First-principles data

Formula; Symmetry; System; Functional; Remark; Surface energy [J m⁻²]
tetragonal Ni12P5 (001) surface; -; NSP calculation; DFT-r2SCAN; -; 1.55
CuAl2O4; I41/amd; (001) surface; r2SCAN+U; may be polar; 1.48
antiperovskite AlCLa3 (211) surface; -; -; r2SCAN+rVV10; -; 1.00
In2O6W (001) surface; No. 19; -; DFT-r2SCAN; -; 1.30
Nb4S4Ta (110) surface; No. 87; -; DFT-PBEsol; -; 1.04
Al2CuN4P (101) surface; No. 82; -; DFT-r2SCAN; -; 2.29
Au2Cu6Pd4Y (011) surface; No. 71; -; DFT-r2SCAN; -; 1.44
BiGaSn (001) surface; No. 107; -; RPBE; -; 0.24